Simulation summary

At the vdW-DF-C09 level, CuSn₂ in No. 225 (on the lattice of IrSn2) shows an isotropic aggregate V_P of 3.501 km s⁻¹, a polycrystalline transverse sound velocity of 1.086 km s⁻¹ and a θ_D from the mean sound velocity of 131.9 K. According to DFT-r2SCAN, CoIn₈ in No. 189 (+1.5% biaxial strain in the (0001) plane, other dimensions held) (remark: doubtful) has an elastic strain energy of 3.676 meV per atom. According to DFT-PBEsol, PtHg₇ in No. 225 has an E_form of 0.13 eV per atom. According to LDA (VWN), W₂CoPt₉ in No. 123 has a density of states within about 0.4 eV of the Fermi energy of 1.144 states/eV per atom, a degree of spin polarisation around E_F of -32.99 % and a maximum spin magnetic moment on a single atom of 1.817 Bohr magnetons. At the HISS level, USbBi in P4/nmm (+3.6% biaxial strain in the (001) plane, other dimensions held) shows a net magnetization of 0.00 Bohr magnetons per atom. According to TASK, silver tetracyanoborate in No. 215 (at 1.5 GPa) (remark: doubtful) has a harmonic mean of the directional hole effective masses of 4.595 m₀. At the TASK level, Cd₅CuO₆ in No. 157 shows a net magnetization of 0.08 Bohr magnetons per atom. At the DFT (LDA) level, HgMnF6 in C2/m (remark: doubtful) shows a harmonic mean of the directional hole effective masses of 3.709 m₀. At the DFT-PBEsol level, Ru3Pt2Ag in Cm (+0.5% biaxial strain in the (001) plane) shows a calculated VBM–CBM gap of 0.00 eV. At the DFT-HSE06 level, Ca₄AsS₂Cl in No. 139 shows a calculated VBM–CBM gap of 2.28 eV. At the DFT-HSE06 level, MgAg₂GeSe₄ in No. 1 shows a calculated VBM–CBM gap of 1.12 eV. According to DFT-r2SCAN, RuPtCuAl in F-43m (remark: doubtful) has a lowest Γ-point phonon frequency excluding acoustic modes (imaginary reported as negative) of 129.1 1/cm. At the SevenNet-0 (machine-learned potential) level, RuCo₆Ni in No. 123 shows a compression modulus of 193 GPa. According to DFT-r2SCAN, Cd₃BeSSe₃ in No. 156 has a harmonic mean of the directional hole effective masses of 0.345 m₀, an elastic tensor component C11 of -3.45 GPa, an elastic tensor component C12 of 114.0 GPa, an elastic tensor component C13 of 42.82 GPa and an elastic tensor component C33 of 121.1 GPa. According to r2SCAN+D4, Hg₃Al₂Se₆ in No. 146 has a calculated min. direct gap of 0.998 eV. According to r2SCAN+SOC, Mg5RhCu in P4/mmm has a density of states within about 0.2 eV of the Fermi energy of 0.378 states/eV per atom.